Calculated properties

r²SCAN run on Mn13Ge2 (P-3m1) finished: mean formation energy of a set of vacancies = 0.52 eV
r²SCAN run on Co4Rh (P21/m) finished: mean formation energy of a set of vacancies = 1.61 eV
r²SCAN run on G-phase Zr6Ni7Al16 finished: mean formation energy of a set of vacancies = 1.89 eV
r²SCAN run on hexagonal Er2PdAl3 (P63/mmc, No. 194) finished: mean formation energy of a set of vacancies = 1.69 eV
r²SCAN run on monoclinic Co3Sn5Si (C2/m, No. 12) finished: mean formation energy of a set of vacancies = 1.22 eV
r²SCAN run on hexagonal MnPd5 (P-62m, No. 189) finished: mean formation energy of a set of vacancies = 1.18 eV
r²SCAN run on tetragonal Sc2MgGa2 (P4/mbm, No. 127) finished: mean formation energy of a set of vacancies = 1.65 eV
r²SCAN run on trigonal CaZrNi2Si2 (P-3m1, No. 164) finished: mean formation energy of a set of vacancies = 1.93 eV